First-principles data

[PBEsol ΔSCF on r²SCAN+rVV10 geometries] adsorbate-free Ir (111) facet, surface Ir atom (bonded to 9 Ir, and to C and Al of the adsorbate; 0.2 Å above the adsorbate-free surface's top heavy atom) beside intact adsorbed AlMe2(OiPr), surface concentration Γ = 0.98 nm⁻² (remark: its lab check passed, but had no case like this; partly dissociated, with a bond stretched by over 18%): binding energy of the Ir 4f7/2 photoemission line (zero at the Fermi level, calibrated using one measured line) = 60.53 eV, Ir 4f7/2 relative binding energy (substrate line set to zero) = -0.28 eV